Crystal	System	Method	Remark	Result
isolated system of one neutral scandium atom and one neutral selenium atom	lowest electronic state found, relative to the separate atoms	scalar-relativistic ωB97M-V	not checked against measurements	V(r = 2 Å) -2.913 eV
isolated system of one neutral carbon atom and one neutral tantalum atom	lowest electronic state found, relative to the separate atoms	scalar-relativistic ωB97M-V	not checked against measurements	V(r = 0.5 Å) 666.4 eV; V(r = 0.6 Å) 370.5 eV; V(r = 0.7 Å) 211.4 eV
an isolated pair of neutral Nb and Hf atoms	lowest electronic state found, relative to the separate atoms	scalar-relativistic r2SCAN	not checked against measurements	V(r = 0.8 Å) 586.6 eV; V(r = 0.9 Å) 351.3 eV; V(r = 1 Å) 211.8 eV
isolated system of one neutral argon atom and one neutral lead atom	lowest electronic state found, relative to the separate atoms	scalar-relativistic ωB97M-V	not checked against measurements	V(r = 0.3 Å) 8550.6 eV; V(r = 0.35 Å) 5775.3 eV; V(r = 0.4 Å) 4012.4 eV; V(r = 0.45 Å) 2857.8 eV; V(r = 0.5 Å) 2090.3 eV; V(r = 0.6 Å) 1198.2 eV
isolated system of one neutral lithium atom and one neutral gallium atom	lowest electronic state found, relative to the separate atoms	scalar-relativistic CCSD(T)	not checked against measurements	V(r = 1.3 Å) 6.827 eV; V(r = 1.4 Å) 4.790 eV; V(r = 1.5 Å) 3.308 eV; V(r = 1.6 Å) 2.228 eV; V(r = 1.8 Å) 0.899 eV; V(r = 2 Å) 0.076 eV
isolated system of one neutral rhodium atom and one neutral osmium atom	lowest electronic state found, relative to the separate atoms	scalar-relativistic CCSD(T)	not checked against measurements; lacks spin-orbit coupling, which matters here	V(r = 1.1 Å) 144.4 eV; V(r = 1.2 Å) 86.18 eV; V(r = 1.3 Å) 50.56 eV; V(r = 1.4 Å) 28.80 eV; V(r = 1.5 Å) 15.63 eV; V(r = 1.6 Å) 7.797 eV
an isolated pair of neutral Mo and Xe atoms	lowest electronic state found, relative to the separate atoms	scalar-relativistic Hartree-Fock	not checked against measurements	V(r = 0.35 Å) 8676.2 eV; V(r = 0.4 Å) 5980.8 eV; V(r = 0.45 Å) 4315.2 eV; V(r = 0.5 Å) 3217.5 eV; V(r = 0.6 Å) 1856.0 eV; V(r = 0.7 Å) 1083.1 eV
isolated system of one neutral silicon atom and one neutral rhodium atom	lowest electronic state found, relative to the separate atoms	scalar-relativistic CCSD(T)	not checked against measurements	V(r = 1.1 Å) 57.73 eV; V(r = 1.2 Å) 33.79 eV; V(r = 1.3 Å) 19.03 eV; V(r = 1.4 Å) 9.794 eV; V(r = 1.5 Å) 3.974 eV; V(r = 1.6 Å) 0.326 eV
isolated system of one neutral zinc atom and one neutral niobium atom	lowest electronic state found, relative to the separate atoms	scalar-relativistic ωB97M-V	not checked against measurements	V(r = 0.7 Å) 575.9 eV; V(r = 0.8 Å) 335.4 eV; V(r = 0.9 Å) 206.0 eV; V(r = 1 Å) 130.9 eV; V(r = 1.1 Å) 84.53 eV; V(r = 1.2 Å) 55.15 eV
isolated system of one neutral zinc atom and one neutral rhodium atom	lowest electronic state found, relative to the separate atoms	scalar-relativistic r2SCAN	not checked against measurements	V(r = 0.3 Å) 8509.0 eV; V(r = 0.35 Å) 5712.5 eV; V(r = 0.4 Å) 3956.4 eV; V(r = 0.45 Å) 2845.3 eV; V(r = 0.5 Å) 2074.4 eV; V(r = 0.6 Å) 1079.9 eV
an isolated pair of neutral H and Lu atoms	lowest electronic state found, relative to the separate atoms	scalar-relativistic MP2	not checked against measurements	V(r = 0.7 Å) 40.31 eV; V(r = 0.8 Å) 24.12 eV; V(r = 0.9 Å) 14.55 eV; V(r = 1 Å) 8.547 eV; V(r = 1.1 Å) 4.598 eV; V(r = 1.2 Å) 1.906 eV
isolated system of one neutral boron atom and one neutral silver atom	lowest electronic state found, relative to the separate atoms	scalar-relativistic MP2	not checked against measurements	V(r = 0.4 Å) 922.1 eV; V(r = 0.45 Å) 672.3 eV; V(r = 0.5 Å) 503.9 eV; V(r = 0.6 Å) 295.7 eV; V(r = 0.7 Å) 170.3 eV; V(r = 0.8 Å) 97.80 eV
isolated system of one neutral boron atom and one neutral niobium atom	lowest electronic state found, relative to the separate atoms	scalar-relativistic PBE0	not checked against measurements	V(r = 0.125 Å) 9542.2 eV; V(r = 0.15 Å) 6890.0 eV; V(r = 0.2 Å) 4021.4 eV; V(r = 0.25 Å) 2611.4 eV; V(r = 0.3 Å) 1766.6 eV; V(r = 0.35 Å) 1215.4 eV
isolated system of one neutral cobalt atom and one neutral arsenic atom	lowest electronic state found, relative to the separate atoms	scalar-relativistic Hartree-Fock	not checked against measurements	V(r = 0.6 Å) 786.3 eV; V(r = 0.7 Å) 465.2 eV; V(r = 0.8 Å) 279.4 eV; V(r = 0.9 Å) 170.1 eV; V(r = 1 Å) 104.4 eV; V(r = 1.1 Å) 65.88 eV
an isolated pair of neutral Cr and Tl atoms	lowest electronic state found, relative to the separate atoms	scalar-relativistic LDA	not checked against measurements; lacks spin-orbit coupling, which matters here	V(r = 1 Å) 177.3 eV; V(r = 1.1 Å) 116.7 eV; V(r = 1.2 Å) 77.97 eV; V(r = 1.3 Å) 52.42 eV; V(r = 1.4 Å) 34.54 eV; V(r = 1.5 Å) 22.62 eV
isolated system of one neutral oxygen atom and one neutral hafnium atom	lowest electronic state found, relative to the separate atoms	scalar-relativistic LDA	not checked against measurements; lacks spin-orbit coupling, which matters here	V(r = 1.4 Å) -5.990 eV; V(r = 1.5 Å) -8.714 eV